Crystal, System, Functional, Remark, out-of-plane IR intensity per cell [km/mol]
bare Si(001) slab with the (2×1) reconstruction, "band of the antisymmetric Ge-H stretch of GeH2 bonded to two Ge (mixed with the antisymmetric Ge-H stretch of GeH2 bonded to Ge; one mode per cell) at the reacting site after the step Ge2H6(g) → Ge2H5* + H* (at the two atoms of one dimer (bare Si and bare Ge)), supercell cross-section 2.4 nm²", rev-vdW-DF2, not checked against measurements; the product may have lower forms, 56
α-cristobalite SiO2(101) with 4.9 single silanols per nm², "band of the Si-O stretch of O bonded to Hf and Si (mixed with the Hf-O stretch of O bonded to Hf and Si; one mode per cell) at the reacting site after the step O-Hf(C5H5)2Cl* + H2O → O-Hf(C5H5)2(OH)* + HCl (earlier: HfCp2Cl2 binds at O-H and loses Cl as HCl), 1.6 nm² cell", DFT-PBEsol, not checked against measurements; another conformer than in r2SCAN+rVV10; the product may have lower forms, 380
β-Si₃N₄(0001) surface terminated with 6.0 NH₂ and 6.0 NH per nm², "band of the rock of CH3 bonded to N (the 3rd highest in wavenumber of 3 such; 2 modes per cell) at the reacting site after the step N-Hf(NH2)(NMe2)2* + NH3 → N-Hf(NH2)2(NMe2)* + HNMe2 (earlier: Hf(NMe2)4 binds at N-H and loses NMe2 as HNMe2, then NH3 replaces the grafted group's NMe2 with NH2, releasing HNMe2), supercell cross-section 1.5 nm²", DFT-PBEsol, not checked against measurements; another conformer than in r2SCAN+rVV10; the product may have lower forms, 0.1
amorphous InGaZnO₄ with 6.9 OH/nm², "band of the bend of OH bonded to Ga (one mode per cell) at the reacting site before the step O-Si(SiCl3)Cl2* + H2O → O-Si(SiCl3)Cl(OH)* + HCl (earlier: Si2Cl6 binds at O-H and loses Cl as HCl; SiCl3 = trichlorosilyl), supercell cross-section 1.2 nm²", r²SCAN+rVV10, "not checked against measurements; one small patch, and a learned potential made the glass", 15